DFT results

Calculations on Re11Ti5 (Pm-3m) with r²SCAN yield an energy of formation of -0.39 eV/atom.